Simulation summary

## aluminum nitride, Zr<sub>Al</sub>–N<sub>i</sub> pair, charge +1, spin 1/2, about C1 symmetry, nucleus: Al with 4 N at 1.86 to 1.91 Å, 2.42 Å from the atom with the most spin
PBEsol on HSE06 geometries results
aluminum-27 nuclear quadrupole coupling eQV_zz/h: 11.6 MHz
Voronoi spin population of the atom: 0.024 electrons